crystal & space group & functional & remark & result \\
\hline
TiMoGa & I4/mmm & r2SCAN & - & smallest molybdenum–molybdenum separation d_min 2.62 Å; shortest Ti–Ga bond length 2.63 Å \\
Y₃Rh₂PtIn₃ & P6̄2m & r2SCAN & - & Fermi-level density of states g(EF) in the presence of SOC 0.55 per eV per atom \\
SmCuS2 & P21/c & HSE06 & 4f levels left out & theoretical energy gap 2.10 eV \\
RhSbBr₆ & C2 & r²SCAN+rVV10 & - & energy above the convex hull 39 meV per atom; cohesive energy of the solid 2.76 eV/atom; theoretical density 4.88 g/cm3; formation energy with SOC -0.567 eV/atom \\
La₂PtSi & Amm2 & r2SCAN & - & color coordinate L* 76; CIE 1976 a* coordinate 1; b* value 8; CIE 1976 a,b chroma 8 \\
YMg₃Pd & P2₁/m & r2SCAN & - & imaginary part of the interband dielectric function at 3 eV 7.5; imaginary part of the interband dielectric function at 5 eV 4.0 \\
AcNiSn₂ & Cmcm & r2SCAN & - & number of electrons in occupied 6d states per Ac atom 2.3; EF-referenced center of mass of the occupied Ac 6d partial DOS -2.69 eV; number of electrons in occupied 5f states per Ac atom 0.4; EF-referenced center of mass of the occupied Ac 5f partial DOS -3.06 eV; number of electrons in occupied 3d states per Ni atom 8.9; EF-referenced center of mass of the occupied Ni 3d partial DOS -1.79 eV \\
Y(HCO₂)₃ (yttrium triformate) & R3m & r2SCAN & - & me* 1.30 m₀ \\